According to the study of a defect (r2SCAN+rVV10, against HSE06's band edges), H in an interstitial position in PdS₂ (palladium disulfide) in #14 has a defect's formation energy in mid-gap, under the growth that favours it of 1.45 eV.
At the the study of a defect (r2SCAN+rVV10, against HSE06's band edges) level, interstitial H in orthorhombic Sb2Se3 in Pnma shows a defect's formation energy in mid-gap, under the growth that favours it of 1.07 eV.
According to the study of a defect (r2SCAN+rVV10, against HSE06's band edges), H in an interstitial position in AsIn₄P₃ in #186 has a defect's formation energy in mid-gap, under the growth that favours it of 1.62 eV.
According to the study of a defect (r2SCAN+rVV10, against HSE06's band edges, with one trapped carrier's self-interaction removed), a Be atom occupying an Al lattice site in AgAlSSe in #1 has a defect's formation energy in mid-gap, under the growth that favours it of 0.37 eV.
At the the study of a defect (r2SCAN+rVV10, against HSE06's band edges) level, H in an interstitial position in chalcopyrite copper aluminum ditelluride shows a defect's formation energy in mid-gap, under the growth that favours it of 1.28 eV.
According to the study of a defect (r2SCAN, against HSE06's band edges, with one trapped carrier's self-interaction removed), Zn on Al's site in In3AlSeS5 in P31 has a defect's formation energy in mid-gap, under the growth that favours it of 0.76 eV.
According to the study of a defect (r2SCAN, against HSE06's band edges), Cu in an interstitial position in β-yttrium disilicate in #12 has a defect's formation energy in mid-gap, under the growth that favours it of 2.52 eV and a mid-gap cost of interstitial Cu from its element of 2.52 eV.
At the the study of a defect (r2SCAN, against HSE06's band edges) level, H in an interstitial position in AgCs₂I₆Sc in #87 shows a defect's formation energy in mid-gap, under the growth that favours it of 1.93 eV.
According to the study of a defect (r2SCAN+rVV10, against HSE06's band edges), H in an interstitial position in Cd₂ISb in #122 has a defect's formation energy in mid-gap, under the growth that favours it of 1.35 eV.
According to the study of a defect (r2SCAN, against HSE06's band edges, with one trapped carrier's self-interaction removed), a Be atom occupying an Al lattice site in AlInS₃ in #9 has a defect's formation energy in mid-gap, under the growth that favours it of 0.53 eV.
At the the study of a defect (r2SCAN, against HSE06's band edges) level, H in an interstitial position in F₃₂Mg₁₀RuZn₅ in #47 shows a defect's formation energy in mid-gap, under the growth that favours it of 0.62 eV.
According to the study of a defect (r2SCAN, against HSE06's band edges), a P atom occupying a S lattice site in chalcopyrite BCuS₂ has a defect's formation energy in mid-gap, under the growth that favours it of 0.82 eV.
According to the study of a defect (r2SCAN+rVV10, against HSE06's band edges), a P atom occupying a S lattice site in Ag₃Al₅S₉ in #1 has a defect's formation energy in mid-gap, under the growth that favours it of 0.91 eV.
At the the study of a defect (r2SCAN+rVV10, against HSE06's band edges, with one trapped carrier's self-interaction removed) level, a Ge atom occupying an As lattice site in Al₆As₄S₃ in #36 shows a defect's formation energy in mid-gap, under the growth that favours it of 0.68 eV.
According to the study of a defect (r2SCAN, against HSE06's band edges), Si on P's site in CdInPS in R3m has a defect's formation energy in mid-gap, under the growth that favours it of 1.30 eV.
According to the study of a defect (r2SCAN+rVV10, against HSE06's band edges), P on S's site in Si2H2S3 in Pnma has a defect's formation energy in mid-gap, under the growth that favours it of 1.35 eV.
At the the study of a defect (r2SCAN, against HSE06's band edges) level, In on Ge's site in Ge7As6 in C2/m shows a defect's formation energy in mid-gap, under the growth that favours it of 0.92 eV.
At the the study of a defect (r2SCAN+rVV10, against HSE06's band edges) level, H in an interstitial position in AlAs₃HgSi in #21 shows a defect's formation energy in mid-gap, under the growth that favours it of 1.48 eV.
According to the study of a defect (r2SCAN+rVV10, against HSE06's band edges), H in an interstitial position in CuGaGeP₄Si in #82 has a defect's formation energy in mid-gap, under the growth that favours it of 1.88 eV.
According to the study of a defect (r2SCAN, against HSE06's band edges), H in an interstitial position in NPW in #186 has a defect's formation energy in mid-gap, under the growth that favours it of 2.25 eV.
According to the study of a defect (r2SCAN+rVV10, against HSE06's band edges, with one trapped carrier's self-interaction removed), a Sb atom occupying a Te lattice site in Be₇H₄Te₅ in #1 has a defect's formation energy in mid-gap, under the growth that favours it of 0.41 eV.
According to the study of a defect (r2SCAN, against HSE06's band edges, with one trapped carrier's self-interaction removed), a P atom occupying a S lattice site in AgGaK₃Mg₄S₉Se₃Y₃ in #143 has a defect's formation energy in mid-gap, under the growth that favours it of 2.16 eV.
According to the study of a defect (r2SCAN+rVV10, against HSE06's band edges), a Cd atom occupying an In lattice site in TlInS₂ (thallium indium disulfide) in #19 has a defect's formation energy in mid-gap, under the growth that favours it of -0.23 eV.
At the the study of a defect (r2SCAN+rVV10, against HSE06's band edges, with one trapped carrier's self-interaction removed) level, a Na atom occupying a Cd lattice site in Cd₃I₈Mg in #186 shows a defect's formation energy in mid-gap, under the growth that favours it of 0.86 eV.